Li2ZnCl4 in P-42m was studied in r2SCAN (remark: doubtful: two programs disagree under PBEsol), where its frequency of the highest optical mode at Γ in the computed cell equals 367.3 cm^-1. In2S2Te in R3m, No. 160 was studied in vdW-DF2, where its average DOS within approximately ±0.2 eV of the Fermi level equals 0.315 states/eV per atom. ordered Hg0.2Zn0.8Te in Imm2, No. 44 was studied in PBEsol (remark: doubtful), where its ε(0) equals 14. Within PBEsol, Mg2Pt3As in R-3m (remark: without LO-TO splitting) is found to have a highest Γ-point phonon frequency of 286 cm^-1. ScPd2Ga2 in P-3m1 was studied in PET-OMAD-S (machine-learned potential), where its Hill shear modulus equals 33.17 GPa, its isotropic Young's modulus in the Voigt–Reuss–Hill (VRH) scheme equals 90.66 GPa, its elastic tensor component C11 equals 165.4 GPa, its elastic tensor component C12 equals 74.06 GPa, its elastic tensor component C13 equals 75.52 GPa and its elastic tensor component C33 equals 260.1 GPa. ordered Ba0.5Sr0.5Se0.5Te0.5 in R3m, No. 160 was studied in r2SCAN, where its hole eff. mass (directional harmonic avg.) equals 0.480 m_e. Ru3MoGe2 in P4/mmm, No. 123 was studied in LDA (remark: without LO-TO splitting), where its highest Γ-point phonon frequency equals 271 cm^-1. CuRhTe4 in P2/m, No. 10 (under an applied pressure of 2 GPa) was studied in MACE-MPA-0 (machine-learned potential), where its minimum optical phonon frequency ω_min at the Γ point (imaginary modes negative) equals 58.58 cm^-1.